Formula; Space group; Method; Net moment [μB per atom]
Lu4O5S; C2/c; DFT-r2SCAN; 0.00